Simulation summary

* SnPt6Nb in P4/mmm, No. 123: DFT-r2SCAN imaginary part of the interband dielectric function at 3 eV 24, imaginary part of the interband dielectric function at 5 eV 8.6
* Hf7B6CN2 in Cmmm: DFT-r2SCAN imaginary part of the interband dielectric function at 3 eV 13, imaginary part of the interband dielectric function at 5 eV 7.2
* PtNiCo in Imm2, No. 44: DFT-r2SCAN imaginary part of the interband dielectric function at 0.5 eV 74, imaginary part of the interband dielectric function at 0.75 eV 74, imaginary part of the interband dielectric function at 1 eV 50, imaginary part of the interband dielectric function at 1.25 eV 42, imaginary part of the interband dielectric function at 1.5 eV 36, imaginary part of the interband dielectric function at 2 eV 26
* Zn5Am in P6/mmm, No. 191: DFT-r2SCAN imaginary part of the interband dielectric function at 3 eV 18, imaginary part of the interband dielectric function at 5 eV 5.5
* Y2Au2Zn3 in C2/m: DFT-r2SCAN imaginary part of the interband dielectric function at 3 eV 7.6, imaginary part of the interband dielectric function at 5 eV 6.6
* ZnPdNiCa2 in Imm2, No. 44: DFT-r2SCAN imaginary part of the interband dielectric function at 3 eV 8.2, imaginary part of the interband dielectric function at 5 eV 3.6
* SrLa3Zn4 in P4/mmm: DFT-r2SCAN imaginary part of the interband dielectric function at 0.5 eV 66, imaginary part of the interband dielectric function at 0.75 eV 38, imaginary part of the interband dielectric function at 1 eV 30, imaginary part of the interband dielectric function at 1.25 eV 27, imaginary part of the interband dielectric function at 1.5 eV 23, imaginary part of the interband dielectric function at 2 eV 19
* Sn4AsSeS2 in P2/m, No. 10: r2SCAN+rVV10 imaginary part of the interband dielectric function at 3 eV 20, imaginary part of the interband dielectric function at 5 eV 5.1
* AgNiSb2 in P-3m1, No. 164: DFT-r2SCAN imaginary part of the interband dielectric function at 3 eV 14, imaginary part of the interband dielectric function at 5 eV 6.6
* Co8NiS8 pentlandite: DFT-r2SCAN imaginary part of the interband dielectric function at 0.5 eV 49, imaginary part of the interband dielectric function at 0.75 eV 50, imaginary part of the interband dielectric function at 1 eV 47, imaginary part of the interband dielectric function at 1.25 eV 35, imaginary part of the interband dielectric function at 1.5 eV 26, imaginary part of the interband dielectric function at 2 eV 24
* Ga2InMgBa in I-4m2, No. 119: DFT-r2SCAN imaginary part of the interband dielectric function at 0.5 eV 24, imaginary part of the interband dielectric function at 0.75 eV 27, imaginary part of the interband dielectric function at 1 eV 27, imaginary part of the interband dielectric function at 1.25 eV 23, imaginary part of the interband dielectric function at 1.5 eV 22, imaginary part of the interband dielectric function at 2 eV 20
* Zn3Mg6Sr2 in P-62m, No. 189: DFT-r2SCAN imaginary part of the interband dielectric function at 3 eV 5.7, imaginary part of the interband dielectric function at 5 eV 2.0
* Ba2ZnGa3Al4 in P-4m2: DFT-r2SCAN imaginary part of the interband dielectric function at 3 eV 19, imaginary part of the interband dielectric function at 5 eV 5.0
* Nb3IrN in Cmcm: DFT-r2SCAN imaginary part of the interband dielectric function at 3 eV 19, imaginary part of the interband dielectric function at 5 eV 13
* Mg4Ca5 in C2/m, No. 12: DFT-r2SCAN imaginary part of the interband dielectric function at 0.5 eV 84, imaginary part of the interband dielectric function at 0.75 eV 40, imaginary part of the interband dielectric function at 1 eV 23, imaginary part of the interband dielectric function at 1.25 eV 15, imaginary part of the interband dielectric function at 1.5 eV 9.0, imaginary part of the interband dielectric function at 2 eV 6.0
* Al7Nb6 in R-3m, No. 166: DFT-r2SCAN imaginary part of the interband dielectric function at 3 eV 18, imaginary part of the interband dielectric function at 5 eV 11